First-principles data

We ran DFT (LDA) on AuPdIn (space group P63/mmc) (on the lattice of AuCuIn) and found that its electronic DOS in a window of about ±0.2 eV centered on the Fermi energy is 0.309 states/eV per atom.
When NaBi2 (space group Fd-3m) is calculated with r2SCAN+D3(BJ) (remark: doubtful), the electronic DOS in a window of about ±0.2 eV centered on the Fermi energy is 0.571 states/eV per atom.
When Ga2Ge2Te5 (space group P-3m1) is calculated with vdW-DF-cx, the electronic DOS in a window of about ±0.2 eV centered on the Fermi energy is 0.359 states/eV per atom.
We ran DFT-r2SCAN on RuWCN (space group Pmn21) and found that its electronic DOS in a window of about ±0.2 eV centered on the Fermi energy is 0.386 states/eV per atom.
We ran DFT-PBE on Au4PdIn2Sn (space group Pmm2) and found that its electronic DOS in a window of about ±0.2 eV centered on the Fermi energy is 0.367 states/eV per atom.
We ran DFT-PBE on Ag3Cu2NiSn2 (space group R3m) (at 8 GPa) and found that its electronic DOS in a window of about ±0.2 eV centered on the Fermi energy is 0.342 states/eV per atom.
We ran DFT-PBE on Sr2Hf2SiCl5 (space group Immm) ((010)-plane biaxial strain: -0.5%) (remark: doubtful) and found that its electronic DOS in a window of about ±0.2 eV centered on the Fermi energy is 0.228 states/eV per atom.
We ran DFT-PBE on TaW (space group Cmmm) and found that its electronic DOS in a window of about ±0.2 eV centered on the Fermi energy is 0.756 states/eV per atom and its mean Fermi velocity ⟨v_F⟩ is 6.341 10⁵ m/s.
We ran PBE+D3 on Ge5Sn3 (space group P3m1) (-2% biaxial strain in the (11-20) plane) and found that its electronic DOS in a window of about ±0.2 eV centered on the Fermi energy is 0.071 states/eV per atom, its total energy per atom referenced to zero strain is 7.775 meV per atom and its mean in-plane stress (negative in compression) is -2.244 GPa.
When RuRhCo2 (space group P3m1) (+0.75% biaxial strain in the (0001) plane) is calculated with DFT (LDA), the electronic DOS in a window of about ±0.2 eV centered on the Fermi energy is 1.067 states/eV per atom, the mean Fermi velocity ⟨v_F⟩ is 3.629 10⁵ m/s, the spin polarization P close to the Fermi level is -2.55 %, the maximum spin magnetic moment on a single atom is 1.475 Bohr magnetons, the total energy per atom referenced to zero strain is 2.226 meV per atom and the mean in-plane stress (negative in compression) is 3.833 GPa.
We ran DFT-PBE on YGa2 (space group P6/mmm) and found that its electronic DOS in a window of about ±0.2 eV centered on the Fermi energy is 0.440 states/eV per atom, its mean Fermi velocity ⟨v_F⟩ is 6.258 10⁵ m/s, its Hill-averaged shear modulus G_H is 50.25 GPa, its E_VRH is 122.4 GPa, its elastic stiffness c11 is 168.1 GPa and its elastic stiffness c12 is 50.25 GPa.
When HfCo2 (space group Fd-3m) is calculated with DFT-PBEsol, the electronic DOS in a window of about ±0.2 eV centered on the Fermi energy is 1.336 states/eV per atom, the spin polarization P close to the Fermi level is 1.08 %, the Hill-averaged shear modulus G_H is 104.4 GPa, the E_VRH is 265.1 GPa, the elastic stiffness c11 is 306.5 GPa and the elastic stiffness c44 is 119.0 GPa. Experimentally, it has a C11 of 256 GPa.